Simulation summary

## HfZrO4 (HZO) [#7], Al incorporated on the Hf sublattice next to Y incorporated on the Zr sublattice (AlHf–YZr), ordered alloy phase
HSE06 results
remark: the host may rearrange around Al_Hf–Y_Zr(0)
total magnetic moment in charge state 0: 0 Bohr magnetons

## CuAu-I ordered InGaAs2 [#115], Be incorporated on the Ga sublattice next to Sn incorporated on the In sublattice (BeGa–SnIn), ordered alloy phase
HSE06 results
remark: Be_Ga–Sn_In(0) can rearrange into a lower defect
total magnetic moment in charge state 0: 0 Bohr magnetons

## β-Si3N4 [P63/m], Ti on Si's site next to interstitial H
HSE06 results
total magnetic moment in charge state +1: 0 Bohr magnetons
total magnetic moment in charge state 0: 1 Bohr magnetons
total magnetic moment in charge state -1: 0 Bohr magnetons
total magnetic moment in charge state -2: 1 Bohr magnetons

## HfO2 (hafnia) [#29], F incorporated on the O sublattice next to a vacancy on the Hf sublattice (FO–VHf)
HSE06 results
remark: F_O–v_Hf(+1) can rearrange into a lower defect; the host may rearrange around F_O–v_Hf(+1); F_O–v_Hf can rearrange into a lower defect
total magnetic moment in charge state +1: 0 Bohr magnetons

## alpha-quartz silica, Hf incorporated on the Si sublattice next to N incorporated on the O sublattice (HfSi–NO)
HSE06 results
remark: Hf_Si–N_O(+3) may not be converged
total magnetic moment in charge state +3: 0 Bohr magnetons

## wurtzite ZnO [P63mc], F on O's site next to Li on Zn's site
HSE06 results
total magnetic moment in charge state 0: 0 Bohr magnetons

## 4H-silicon carbide, Cl incorporated on the C sublattice next to a vacancy on the Si sublattice (ClC–VSi)
HSE06 results
remark: another spin is within 0.1 eV
total magnetic moment in charge state +2: 1 Bohr magnetons
total magnetic moment in charge state +1: 2 Bohr magnetons

## GaN (gallium nitride), Be incorporated on the Ga sublattice next to Cd incorporated on the Ga sublattice (BeGa–CdGa)
HSE06 results
remark: the host may rearrange around Be_Ga–Cd_Ga(+1)
total magnetic moment in charge state +1: 1 Bohr magnetons